- ordered Hf0.5Zr0.5O2 in Pc, oxygen–tungsten complex (O_i–W_Hf), polar orthorhombic phase, Hf and Zr in alternate (001) planes, charge -2, spin 1, about C1 symmetry, nucleus: W with 7 O at 1.98 to 2.28 Å, part of the defect and with the most spin: DD-PBE0 on HSE06 geometries (remark: transition-metal guests' couplings missed their lab check; much of the isotropic part may be the PAW potential's error; the PAW potential made test molecules' isotropic parts too large; the orbital term is left out, and may be large; the isotropic part lacks core polarization) isotropic ¹⁸³W hyperfine coupling a -165 MHz